Simulation summary

a Si dangling bond (three O back bonds) near the interface of SiO2 with the polar faces of 4H-SiC (4.6 Å into the amorphous SiO2 from interface 1, the Si face, (0001), of 4H-SiC against SiO2, total charge 0, reaction: Si-H + NH3 → Si-NH2 + H2) was studied in r2SCAN+rVV10 (remark: one path at one site in one model; an end point may not be fully relaxed; not checked against measurements), where its TS energy vs. isolated neutral passivated site + NH3(g) equals 1.61 eV and its final-state energy relative to the isolated neutral passivated site and gas-phase NH3 equals -0.75 eV.